Formula	Space group	System	Method	Remark	Result
Fe11Si5	Pm-3m	substitutional Cu on the Si site (CuSi) (site 2 of 3), 1 out of 10	r²SCAN	-	DOS within ~0.4 eV of E_F 0.713 states/eV per atom; highest spin moment of any atom 2.732 μB
TaNb2HfO8	Pmmm	-	r²SCAN	-	heat of formation -3.04 eV atom⁻¹
Sr3ZnPtO6	R-3c	Ga substituting for Zn, 1 in 4	r²SCAN+D3(BJ)	-	computed largest energy gap near the Fermi level 2.697 eV; computed ε(lowest unoccupied) − ε(highest occupied) 0.000 eV
Y3ZnGa2(110) surface	P4/mmm	5.0 Å slab	r²SCAN	-	average nearest-neighbor distance 2.967 angstrom; film thickness measured between the outermost atomic centers 3.087 angstrom; min. internuclear distance 2.912 angstrom
Sr3Ta4O12	Im-3	neutral N interstitial, 38-atom cell	r²SCAN	-	DOS within ~0.4 eV of E_F 0.089 states/eV per atom
Hf5ZrC3N3	P3m1	Ti substituting for Hf (site 3 of 5), 1 in 15	mBEEF	-	DOS within ~0.4 eV of E_F 0.215 states/eV per atom
SnGe7	P-4m2	neutral Sn monovacancy (VSn), 32 atoms/cell	r²SCAN	-	average outward relaxation of the first-neighbor shell around the defect -0.491 angstrom; largest displacement of a host atom 0.498 angstrom
P2S3	Pmn21	two-dimensional crystal, layer count 2	HSE12s	-	computed bandgap 3.46 eV
CrAsSe(001) surface	P213	12.1 Å slab	HSE06	-	highest spin moment of any atom 3.191 μB
Rb3KAu2Sb2	Pm	-	optB88-vdW	-	computed largest energy gap near the Fermi level 1.025 eV; computed ε(lowest unoccupied) − ε(highest occupied) 1.025 eV
BaZrAs2O8	P-3	substitutional Sb on the As site (SbAs), 1 out of 6	DD-r²SCANH	-	computed largest energy gap near the Fermi level 7.022 eV; computed ε(lowest unoccupied) − ε(highest occupied) 7.022 eV
TiIrO4	I41md	-	PBEsol	doubtful: the average over energy may be far from the value at the Fermi level itself, and can even change the other way	DOS within ~0.4 eV of E_F 0.428 states/eV per atom